BeZn4S5(11-20) [R3m, No. 160] (7.4 Å thin film) was studied in DFT (PBEsol), where its specific surface energy equals 0.49 J/m2.

The (100) surface of Cd6SSe4Te [C2] (12.9 Å film) was studied in DFT (LDA) (remark: doubtful: it includes the strain energy of another functional's geometry), where its specific surface energy equals 0.41 J/m2.

HfCrFeAl(110) [F-43m, No. 216] (6.5 Å thin film) was studied in DFT (LDA) (remark: doubtful: it includes the strain energy of another functional's geometry), where its specific surface energy equals 2.74 J/m2.

The (100) surface of Pd8Cu2In [C2/m] (13.2 Å film) was studied in DFT (r2SCAN), where its specific surface energy equals 1.76 J/m2.

Within hybrid DFT (HSE06), cadmium(II) oxide(0001) [P6_3/m, No. 176] (3.7 Å thin film) is found to have a specific surface energy of 0.60 J/m2. As measured, CdO (Fm-3m) has a mean surface energy of 0.5 J/m² (rough surface enthalpy from heat of dissolution of powder, heat of solution calorimetry).

KNaTl2O2(010) [Cm, No. 8] (7.1 Å thin film) was studied in SevenNet-l3i5 (machine-learned potential), where its specific surface energy equals 0.16 J/m2.

Within r2SCAN+rVV10, Hf2Ni2Sn(100) [P4_2/mnm, No. 136] (3.5 Å thin film) (remark: doubtful: it includes the strain energy of another functional's geometry) is found to have a specific surface energy of 2.28 J/m2.

The (010) surface of Cs2SrZn2Se4 [C2/m] (6.3 Å film) was studied in DFT (PBEsol), where its specific surface energy equals 0.50 J/m2.